First-principles data

Compound & Symmetry & System & Theory & Strain energy per atom [meV atom⁻¹] & σ (uniaxial, tension positive) [GPa] & mh* (harmonic average over directions) [m_e] \\
\hline
rhombohedral LaYAl₂O₆ (lanthanum yttrium aluminum oxide) & R32 & under uniaxial strain of -1.2% in the [0001] direction & PBEsol & 1.727 & -4.223 & 0.959 \\